[r2SCAN meta-GGA] Sr₂ZnIn (P4/mmm): permittivity at 633 nm (ε1) = -6.8, permittivity at 633 nm (ε2) = 14
[r2SCAN meta-GGA] La₃YS₄ (C2/m): elastic constant (C46) = -24.8 GPa
[HSE06 hybrid DFT] Ga₈BiAs₇ (F-43m): calculated band gap with spin-orbit coupling = 0.25 eV
[r2SCAN meta-GGA] Ca₂Pt₂Cu (Immm): resistivity times mean free path along worst axis = 25.8 ×10⁻¹⁶ Ω m²
[r2SCAN meta-GGA] Zr9Mo4B (P63/mmc): volume = 20 Å³/atom
[r2SCAN meta-GGA] KCoZrS₃ (P2₁/m): magnetic moment = 0.0 μB/atom
[r2SCAN meta-GGA] La₂Co₂SnC (Immm): states at the Fermi level per eV per atom of its element (La 5d) = 1.02, states at the Fermi level per eV per atom of its element (La 4f) = 0.085, states at the Fermi level per eV per atom of its element (Co 3d) = 0.92, states at the Fermi level per eV per atom of its element (Sn 5s) = 0.019, states at the Fermi level per eV per atom of its element (Sn 5p) = 0.35, states at the Fermi level per eV per atom of its element (C 2p) = 0.25
[r2SCAN meta-GGA] NaTiSbO5 (C2/c): distance to the next valence band = 0.28 eV